1. S vacancy near the interface of amorphous Al2O3 on monolayer MoS2, 1.5 Å into the monolayer MoS2 from interface 1, at a site bonded to 3 Mo: HSE06+D3(BJ) (remark: one site in one model; a broken-symmetry spin state; this method missed its lab check) thermodynamic transition level ε(-1/-2) relative to the valence band maximum of amorphous Al2O3 2.59 eV, trap level (-1/-2) below EC of a-Al2O3 2.85 eV
2. an O vacancy with added H near the interface of amorphous Al2O3 on amorphous SiO2, 2.1 Å into the amorphous Al2O3 from interface 1: r²SCAN (remark: one site in one model; the glass itself may hold the carrier; the defect moves or rebonds away from this site; includes a wider rearrangement of the stack; the same calculation in HSE06 missed its lab check) thermodynamic transition level ε(+1/-1) relative to the valence band maximum of amorphous Al2O3 3.44 eV
3. N replacing O near the interface of an amorphous Al2O3 layer on amorphous InGaZnO4, 5.2 Å into the amorphous Al2O3 from interface 2, at a site bonded to 3 Al: HSE06 (remark: one site in one model; a nearby site is lower; a lower state of another sort isn't counted; includes a wider rearrangement of the stack; not converged with the cell's size; an unsure charge correction; this method missed its lab check) thermodynamic transition level ε(+4/0) relative to the valence band maximum of amorphous Al2O3 1.99 eV, trap level (+4/0) below EC of a-Al2O3 3.44 eV